[PBEsol] Cr₃BP in No. 63: average volume per atom = 10.4 Å³ per atom